First-principles data

HSE run on lead substituted for germanium or silicon at the interface of Ge grown on Si(111), 1.95 x 10^14 cm^-2 finished: total energy with the impurity replacing Si in the interior of Si minus that with it at the main interface site = 0.09 eV, ΔE (substituting for Si in Si atomic layer 3, relative to the main interface site) = 0.08 eV, E(Si site, 1st atomic layer of Si) − E(main interface site) = 0.00 eV, total energy with the impurity replacing Ge in the interior of Ge minus that with it at the main interface site = 0.12 eV
HSE run on Se_Si substitutional impurity at the TiSi(001)∥Si(111) interface, 1.95 x 10^14 cm^-2 (remark: the contact is strongly strained; a lone dopant may differ; an idealized interface; the same calculation in r2SCAN failed its lab check) finished: total energy with the impurity replacing Si in the interior of Si minus that with it at the main interface site = 1.80 eV, ΔE (substituting for Si in Si atomic layer 3, relative to the main interface site) = 1.43 eV, energy change on moving the impurity from the main interface site to the Si site in the first atomic layer of TiSi = 0.00 eV, energy change on moving the impurity from the main interface site to the Si site in the bulk of TiSi = 1.04 eV
r²SCAN run on Ga in place of Si at the interface of ScSi(010) on Si(001), 1.69×10¹⁴ per cm² (remark: a lone dopant may differ; an idealized interface; this method failed its lab check) finished: energy change on moving the impurity from the main interface site to the Si site in the bulk of ScSi = 0.76 eV
r²SCAN run on interfacial Ti_W in WSi₂(110)/Si(001), 1.12 x 10^14 cm^-2 (remark: another sort of site lies lower; an idealized interface; this method failed its lab check) finished: relative energy of an interstitial in bulk silicon (main interface site as zero) = 2.57 eV, energy change on moving from the main interface site to an interstitial site in the interface = -0.48 eV, solute energy relative to the main interface site (substituted for Si, second atomic layer on the WSi₂ side) = -0.43 eV, solute energy relative to the main interface site (substituted for W, second atomic layer on the WSi₂ side) = 0.00 eV, energy change on moving the impurity from the main interface site to the W site in the bulk of WSi₂ = 0.12 eV
r²SCAN run on Al incorporated on Ge or Si sites at the boundary between the Si₀.₇₅Ge₀.₂₅ layer and the underlying Si(110), 1.19 x 10^14 cm^-2 (remark: the alloy is an ordered stand-in) finished: total energy with the impurity replacing Si in the interior of Si minus that with it at the main interface site = 0.15 eV, energy on the substitutional site in the fifth atomic layer of Si relative to the main interface site = 0.15 eV, ΔE (substituting for Si in Si atomic layer 3, relative to the main interface site) = 0.13 eV, E(Si site, 1st atomic layer of Si) − E(main interface site) = 0.03 eV, energy change on moving the impurity from the main interface site to the Si site in the first atomic layer of Si₀.₇₅Ge₀.₂₅ = 0.02 eV, solute energy relative to the main interface site (substituted for Ge, second atomic layer on the Si₀.₇₅Ge₀.₂₅ side) = 0.02 eV
r²SCAN run on Br as an interstitial at the interface of Si0.75Ge0.25 on Si(110), 1.19×10¹⁴ per cm² (remark: another sort of site lies lower; the alloy is an ordered stand-in) finished: total energy with the impurity replacing Si in the interior of Si minus that with it at the main interface site = -0.18 eV, relative energy of an interstitial in bulk silicon (main interface site as zero) = 0.09 eV, energy change on moving the impurity from the main interface site to the Ge site in the first atomic layer of Si₀.₇₅Ge₀.₂₅ = -0.32 eV, energy change on moving from the main interface site to an interstitial site in the interface = 0.00 eV, solute energy relative to the main interface site (substituted for Ge, second atomic layer on the Si₀.₇₅Ge₀.₂₅ side) = -0.29 eV, energy change on moving the impurity from the main interface site to the Ge site in the bulk of Si₀.₇₅Ge₀.₂₅ = -0.29 eV
r²SCAN run on Sb_Si at the SiO₂/4H-SiC(0001) interface, 1.74 x 10^14 cm^-2 (remark: energies inside the oxide are probably several eV too high; an idealized interface; this method failed its lab check) finished: ΔE(X_Si, 4H-SiC bulk) vs. main interface site = 1.06 eV, ΔE for Si-site substitution in atomic layer 5 of 4H-SiC, referenced to the main interface site = 1.01 eV, energy relative to the main interface site for a dopant substituting for Si in the 3rd atomic layer of 4H-SiC = 0.80 eV, ΔE for Si-site substitution in atomic layer 1 of 4H-SiC, referenced to the main interface site = 0.00 eV, energy change on moving the impurity from the main interface site to the Si site in the bulk of SiO₂ = 2.57 eV
HSE run on P in place of Si at the interface of NiSi(100) on Si(111), 1.3×10¹⁴ per cm² (remark: the contact is strongly strained; an idealized interface; the same calculation in r2SCAN failed its lab check) finished: total energy with the impurity replacing Si in the interior of Si minus that with it at the main interface site = 0.81 eV, ΔE (substituting for Si in Si atomic layer 3, relative to the main interface site) = 0.29 eV, E(Si site, 1st atomic layer of Si) − E(main interface site) = 0.00 eV, energy change on moving the impurity from the main interface site to the Si site in the bulk of NiSi = 0.56 eV
HSE run on interfacial arsenic impurity on silicon lattice sites, CoSi₂(110) on Si(110), 1.59 x 10^14 cm^-2 (remark: the contact is strongly strained; an idealized interface; the same calculation in r2SCAN failed its lab check) finished: total energy with the impurity replacing Si in the interior of Si minus that with it at the main interface site = 0.68 eV, ΔE (substituting for Si in Si atomic layer 3, relative to the main interface site) = 0.40 eV, E(Si site, 1st atomic layer of Si) − E(main interface site) = 0.00 eV, energy change on moving the impurity from the main interface site to the Si site in the bulk of CoSi₂ = 0.58 eV
r²SCAN run on substitutional La on the Ge or Si site at the SiO₂/Si₀.₇₅Ge₀.₂₅(001) heterointerface, 1.66 x 10^14 cm^-2 (remark: energies inside the insulator are largely the cost of charging the slab; a lone dopant may differ; an idealized interface; this method failed its lab check) finished: energy change on moving the impurity from the main interface site to the Si site in the bulk of SiO₂ = 1.83 eV
HSE run on C in place of Ge or Si at the interface of Si0.5Ge0.5 on Si(111), 1.95×10¹⁴ per cm² (remark: the alloy is an ordered stand-in) finished: total energy with the impurity replacing Si in the interior of Si minus that with it at the main interface site = 0.09 eV, E(Si site, 2nd atomic layer of Si) − E(main interface site) = 0.02 eV, energy change on moving the impurity from the main interface site to the Si site in the first atomic layer of Si₀.₅Ge₀.₅ = 0.00 eV, energy change on moving the impurity from the main interface site to the Ge site in the bulk of Si₀.₅Ge₀.₅ = 0.12 eV
r²SCAN run on Cl as an interstitial at the interface of NiGe(001) on Ge(001), 1.03×10¹⁴ per cm² (remark: another sort of site lies lower; the contact is strongly strained; an idealized interface; this method failed its lab check) finished: relative energy of an interstitial in bulk germanium (main interface site as zero) = 2.48 eV, energy change on moving from the main interface site to an interstitial site in the interface = 0.00 eV, E(Ge site, 1st atomic layer of Ge) − E(main interface site) = -0.07 eV, interstitial energy in the NiGe interior with respect to the main interface site = 3.44 eV, energy change on moving the impurity from the main interface site to the Ge site in the bulk of NiGe = 1.98 eV
r²SCAN run on Y in place of Ti at the interface of TiSi(101) on Si(001), 1.69×10¹⁴ per cm² (remark: another sort of site lies lower; an idealized interface; this method failed its lab check) finished: relative energy of an interstitial in bulk silicon (main interface site as zero) = 3.33 eV, E(Si site, 1st atomic layer of Si) − E(main interface site) = -0.14 eV, energy change on moving the impurity from the main interface site to the Ti site in the first atomic layer of TiSi = 0.00 eV, solute energy relative to the main interface site (substituted for Ti, second atomic layer on the TiSi side) = 0.83 eV, energy of the impurity replacing Ti in the third atomic layer of TiSi with respect to the main interface site = 0.25 eV, energy change on moving the impurity from the main interface site to the Ti site in the bulk of TiSi = 0.39 eV
r²SCAN run on B in place of Al or Ga at the interface of AlAs on GaAs(001), 1.56×10¹⁴ per cm² finished: energy change on moving the impurity from the main interface site to the Ga site in the bulk of GaAs = 0.00 eV, E(Ga site, 8th atomic layer of GaAs) − E(main interface site) = 0.00 eV, energy difference ΔE when replacing Ga in the fourth GaAs atomic layer, measured from the main interface site = 0.00 eV, solute energy relative to the main interface site (substituted for Ga, second atomic layer on the GaAs side) = 0.05 eV, energy change on moving the impurity from the main interface site to the Al site in the first atomic layer of AlAs = 0.09 eV, energy change on moving the impurity from the main interface site to the Al site in the bulk of AlAs = 0.18 eV
r²SCAN run on Mg_Ga at the Pt(001)/GaN(0001) interface, 1.42 x 10^14 cm^-2 (remark: a lone dopant may differ; an idealized interface; this method failed its lab check on Si and Ge) finished: energy change on moving the impurity from the main interface site to the Ga site in the bulk of GaN = 0.71 eV, energy on the Ga site in the fifth atomic layer of GaN relative to the main interface site = 0.46 eV, energy of the impurity replacing Ga in the third atomic layer of GaN with respect to the main interface site = 0.21 eV, energy change on moving the impurity from the main interface site to the Ga site in the first atomic layer of GaN = 0.00 eV
r²SCAN run on N in place of Si at the interface of WSi2(110) on Si(001), 1.12×10¹⁴ per cm² (remark: another sort of site lies lower; an idealized interface; this method failed its lab check) finished: total energy with the impurity replacing Si in the interior of Si minus that with it at the main interface site = 1.48 eV, relative energy of an interstitial in bulk silicon (main interface site as zero) = 1.40 eV, energy at the substitutional site in the seventh Si atomic layer relative to the main interface site = 1.38 eV, ΔE (substituting for Si in Si atomic layer 3, relative to the main interface site) = 0.28 eV, E(Si site, 2nd atomic layer of Si) − E(main interface site) = 0.32 eV, energy change on moving from the main interface site to an interstitial site in the interface = -0.82 eV
r²SCAN run on Mg_Ga at the Pd(001)/GaN(0001) interface, 1.42 x 10^14 cm^-2 (remark: a lone dopant may differ; an idealized interface; this method failed its lab check on Si and Ge) finished: energy change on moving the impurity from the main interface site to the Ga site in the bulk of GaN = 0.89 eV, energy on the Ga site in the fifth atomic layer of GaN relative to the main interface site = 0.50 eV, energy of the impurity replacing Ga in the third atomic layer of GaN with respect to the main interface site = 0.11 eV, energy change on moving the impurity from the main interface site to the Ga site in the first atomic layer of GaN = 0.00 eV
r²SCAN run on interfacial nitrogen impurity on silicon lattice sites, NiSi₂(001) on Si(001), 1.69 x 10^14 cm^-2 (remark: another sort of site lies lower; a nearly equal site gives another shift; an idealized interface; this method failed its lab check) finished: E(Si site, 1st atomic layer of Si) − E(main interface site) = 0.03 eV, energy change on moving the impurity from the main interface site to the Ni site in the first atomic layer of NiSi₂ = -0.32 eV, interstitial energy in the NiSi₂ interior with respect to the main interface site = 0.38 eV, energy change on moving the impurity from the main interface site to the Si site in the bulk of NiSi₂ = 1.13 eV
r²SCAN run on gallium substituted for germanium or silicon at the interface of Ge grown on Si(110), 1.59 x 10^14 cm^-2 finished: total energy with the impurity replacing Si in the interior of Si minus that with it at the main interface site = 0.47 eV, energy on the substitutional site in the fifth atomic layer of Si relative to the main interface site = 0.45 eV, ΔE (substituting for Si in Si atomic layer 3, relative to the main interface site) = 0.39 eV, E(Si site, 2nd atomic layer of Si) − E(main interface site) = 0.34 eV, E(Si site, 1st atomic layer of Si) − E(main interface site) = 0.23 eV, E(Ge site, 1st atomic layer of Ge) − E(main interface site) = 0.09 eV
r²SCAN run on indium impurity on the Si site at a rough Si(001)/SiO₂ interface, 1.69 x 10^14 cm^-2 (remark: energies inside the insulator are largely the cost of charging the slab; an idealized interface; this method failed its lab check) finished: total energy with the impurity replacing Si in the interior of Si minus that with it at the main interface site = 0.42 eV, energy at the substitutional site in the sixth Si atomic layer relative to the main interface site = 0.39 eV, ΔE (substituting for Si in Si atomic layer 3, relative to the main interface site) = 0.00 eV, E(Si site, 1st atomic layer of Si) − E(main interface site) = 0.57 eV, E(Si site, 2nd atomic layer of Si) − E(main interface site) = 0.18 eV, energy change on moving the impurity from the main interface site to the Si site in the bulk of SiO₂ = 6.17 eV
HSE run on CaF₂ on Si(111) with B incorporated on Si sites at the interface, 1.95 x 10^14 cm^-2 (remark: an idealized interface; this method failed its lab check) finished: total energy with the impurity replacing Si in the interior of Si minus that with it at the main interface site = -0.02 eV, ΔE (substituting for Si in Si atomic layer 3, relative to the main interface site) = 0.00 eV
r²SCAN run on tellurium impurity on the Si site at an abrupt Si(111)/SiO₂ interface, 1.95 x 10^14 cm^-2 (remark: another sort of site lies lower; energies inside the oxide are probably several eV too high; a lone dopant may differ; an idealized interface; this method failed its lab check) finished: total energy with the impurity replacing Si in the interior of Si minus that with it at the main interface site = 0.55 eV, energy at the substitutional site in the sixth Si atomic layer relative to the main interface site = 0.46 eV, ΔE (substituting for Si in Si atomic layer 3, relative to the main interface site) = 0.44 eV, E(Si site, 2nd atomic layer of Si) − E(main interface site) = 0.13 eV, E(Si site, 1st atomic layer of Si) − E(main interface site) = 0.00 eV, relative defect energy of X_O in the interface, referred to the main interface site = -1.50 eV
r²SCAN run on Bi substituting for Si at the C49-TiSi₂(131)/Si(111) interface, 1.3 x 10^14 cm^-2 (remark: an idealized interface; this method failed its lab check) finished: total energy with the impurity replacing Si in the interior of Si minus that with it at the main interface site = 1.20 eV, energy at the substitutional site in the sixth Si atomic layer relative to the main interface site = 0.98 eV, ΔE (substituting for Si in Si atomic layer 3, relative to the main interface site) = 0.00 eV, E(Si site, 2nd atomic layer of Si) − E(main interface site) = 0.19 eV, E(Si site, 1st atomic layer of Si) − E(main interface site) = 0.00 eV, relative energy of a dopant substituting for Si in bulk C49-TiSi₂ (main interface site = 0) = 2.42 eV
HSE run on In₀.₅Al₀.₅As/In₀.₅Ga₀.₅As(001) heterostructure with an interfacial As atom replaced by O, 1.44 x 10^14 cm^-2 finished: energy change on moving the impurity from the main interface site to the As site in the bulk of In₀.₅Ga₀.₅As = 1.02 eV, solute energy relative to the main interface site (substituted for As, second atomic layer on the In₀.₅Al₀.₅As side) = 0.00 eV, energy change on moving the impurity from the main interface site to the As site in the bulk of In₀.₅Al₀.₅As = 0.01 eV